Computed values

Formula, Space group, Case, Functional, Result
CdZn₂S₂Se, #21, +1.5% biaxial strain parallel to (001), r2SCAN meta-GGA, strain energy per atom 3.176 meV/atom; mean in-plane stress (negative in compression) 1.650 GPa
InGaZnO₄ (IGZO), #160, shear strain of +4.5% between the [0001] and [11-20] directions, PET-OMAD-S (machine-learned potential), strain energy per atom 4.383 meV/atom; shear stress 2.706 GPa
alpha-TiPt, -, shear strain of +2.25% between the [100] and [010] directions, MEAM (force field), strain energy per atom 2.084 meV/atom; shear stress 1.873 GPa
α-bismuth selenide, -, "uniaxially strained by +2.4% along [11-20], zero transverse strain", GFN1-xTB (tight binding), strain energy per atom 3.555 meV/atom; stress along the uniaxial loading direction (positive for tension) 1.791 GPa
hexagonal diamond Si, P63/mmc, "+1% uniaxial strain along [0001], other dimensions held", DFT-LDA, strain energy per atom 1.316 meV/atom; stress along the uniaxial loading direction (positive for tension) 2.133 GPa
ordered Ge₀.₆₂₅Si₀.₃₇₅, #6, +2.4% biaxial strain parallel to (001), Tersoff (force field), strain energy per atom 13.68 meV/atom; mean in-plane stress (negative in compression) 4.075 GPa
S, C2221, +0.75% biaxial strain in the (001) plane, r2SCAN+D3(BJ), strain energy per atom 0.069 meV/atom; mean in-plane stress (negative in compression) 0.159 GPa
chalcopyrite silver gallium sulfide, #122, "(001) in-plane biaxial strain of -4.5%, no out-of-plane cell relaxation", optB88-vdW, strain energy per atom 42.52 meV/atom; mean in-plane stress (negative in compression) -7.485 GPa
SrCu₂Te₂, #139, [100] axis strained uniaxially by -1.2%, r2SCAN meta-GGA, strain energy per atom 1.039 meV/atom; stress along the uniaxial loading direction (positive for tension) -1.140 GPa
L12 VRh₃, -, "uniaxially strained by +2.4% along [001], zero transverse strain", PET-MAD-S 1.6 (machine-learned potential), strain energy per atom 8.961 meV/atom; stress along the uniaxial loading direction (positive for tension) 8.739 GPa
HfO₂ (hafnium oxide), #31, shear strain of +2.25% between the [100] and [010] directions, DFT-LDA, strain energy per atom 1.762 meV/atom; shear stress 2.325 GPa
L12 Fe3Pt, Pm-3m, -1.2% biaxial strain in the (110) plane, MACE-MPA-0 (machine-learned potential), strain energy per atom 3.227 meV/atom; mean in-plane stress (negative in compression) -3.317 GPa
Pb₂ZrTiO₆ (PZT 50/50), #8, "(010) in-plane biaxial strain of -4.5%, no out-of-plane cell relaxation", DFT-LDA, strain energy per atom 58.46 meV/atom; mean in-plane stress (negative in compression) -17.42 GPa
KAgF2, P63/mmc, -3% biaxial strain in the (11-20) plane, r2SCAN+D3(BJ), strain energy per atom 5.008 meV/atom; mean in-plane stress (negative in compression) -1.655 GPa
tetragonal rutile tin dioxide, -, "(100) in-plane biaxial strain of +2%, no out-of-plane cell relaxation", optB88-vdW, strain energy per atom 12.67 meV/atom; mean in-plane stress (negative in compression) 8.089 GPa
zinc-blende Si₀.₅Ge₀.₅, #216, [110] axis strained uniaxially by +1%, MS0, strain energy per atom 0.943 meV/atom; stress along the uniaxial loading direction (positive for tension) 1.530 GPa
AlBN2, R3m, +0.75% shear strain between [1-100] and [0001], DFT (PBEsol), strain energy per atom 0.169 meV/atom; shear stress 0.883 GPa
TaSi, #62, [001] axis strained uniaxially by -0.5%, SevenNet-0 (machine-learned potential), strain energy per atom 0.215 meV/atom; stress along the uniaxial loading direction (positive for tension) -0.894 GPa
Ga3AlPAs3, P3m1, -2% biaxial strain in the (0001) plane, r2SCAN+D4, strain energy per atom 10.71 meV/atom; mean in-plane stress (negative in compression) -4.055 GPa
NaAg₃ZrSe₄, #215, +1% biaxial strain parallel to (111), PET-OMAD-S (machine-learned potential), strain energy per atom 0.493 meV/atom; mean in-plane stress (negative in compression) 0.284 GPa
Sn2PbSi, P-6m2, "-3% uniaxial strain along [0001], other dimensions held", r2SCAN+SOC, strain energy per atom 8.755 meV/atom; stress along the uniaxial loading direction (positive for tension) -3.068 GPa
chalcopyrite AgTlSe₂, -, -1.5% biaxial strain parallel to (100), DFT (PBEsol), strain energy per atom 1.427 meV/atom; mean in-plane stress (negative in compression) -0.539 GPa
Cu2ZnGeTe3S, Cm, +2.4% uniaxial strain along [010], DFT (PBEsol), strain energy per atom 3.208 meV/atom; stress along the uniaxial loading direction (positive for tension) 1.757 GPa
ordered MgSe₀.₂Te₀.₈, #119, "(001) in-plane biaxial strain of -3%, no out-of-plane cell relaxation", PBEsol+D3, strain energy per atom 16.97 meV/atom; mean in-plane stress (negative in compression) -3.033 GPa
delafossite LaCuO₂, #166, +2.4% biaxial strain parallel to (0001), r2SCAN+D3(BJ)-ATM+SOC, strain energy per atom 10.75 meV/atom; mean in-plane stress (negative in compression) 3.902 GPa
α-V2O5, Pmmn, +1.5% shear strain between [010] and [100], r2SCAN meta-GGA, strain energy per atom 0.415 meV/atom; shear stress 0.697 GPa
B3 beryllium selenide, -, +0.5% biaxial strain parallel to (001), r2SCAN meta-GGA, strain energy per atom 0.389 meV/atom; mean in-plane stress (negative in compression) 0.720 GPa
RuCo₂NiSi₈, #123, +1% biaxial strain parallel to (001), DFT (PBEsol), strain energy per atom 0.833 meV/atom; mean in-plane stress (negative in compression) 0.949 GPa
ordered Sn₀.₁₂₅Si₀.₈₇₅, #156, "(0001) in-plane biaxial strain of +3.6%, no out-of-plane cell relaxation", MS-B86bl, strain energy per atom 34.33 meV/atom; mean in-plane stress (negative in compression) 6.575 GPa
B₃N₂P, #119, [110] axis strained uniaxially by -2.4%, DFT (PBEsol), strain energy per atom 6.790 meV/atom; stress along the uniaxial loading direction (positive for tension) -11.70 GPa
TeSe₂, #166, +3% biaxial strain parallel to (0001), r2SCAN+D3(BJ), strain energy per atom 13.32 meV/atom; mean in-plane stress (negative in compression) 2.448 GPa
MgO, Fm-3m, +1% uniaxial strain along [001], r2SCAN meta-GGA, strain energy per atom 0.697 meV/atom; stress along the uniaxial loading direction (positive for tension) 2.600 GPa